Formula; Symmetry; Case; Functional; Remark; Result
AlScGe; I4/mmm; -; PET-OMat-S (machine-learned potential); without LO-TO splitting; highest zone-center phonon 304 cm-1
AgNaF2; C2/m; -; DFT (PBEsol); -; lowest optical phonon at the zone centre (negative if imaginary) 91.40 cm⁻¹
Al2AuTi3; Cmmm; -; PET-MAD-S 1.6 (machine-learned potential); -; "shear modulus (Hill average) 72.00 GPa; Young's modulus (Hill average) 182.2 GPa; Poisson's ratio (Hill average) 0.265; longitudinal speed of sound in a polycrystal 5.748 km/s; transverse speed of sound in a polycrystal 3.248 km/s; elastic Debye temperature 426.8 K"
Y8BiTe4Se3; R-3m; S substituting for Se, 1 in 6; DFT (PBEsol); -; density of states within about 0.4 eV of the Fermi level 0.433 states/eV per atom
Zn4S3Te; Amm2; -; r2SCAN meta-GGA; -; "lattice constant a 3.948 Å; lattice constant b 7.899 Å; lattice constant c 11.13 Å"
IrNb; Pmma; (100)-oriented surface, 20.5 Å film; PET-OMAD-S (machine-learned potential); -; surface energy 2.39 J/m2
TiW2Mn; P4/nmm; Mo substituting for Mn, 12.5% Mo; DFT (PBEsol); -; density of states within about 0.4 eV of the Fermi level 0.606 states/eV per atom
BeMgSe2; I-42d; (110)-oriented surface, 10.0 Å film; HSE06 hybrid DFT; -; surface energy 0.48 J/m2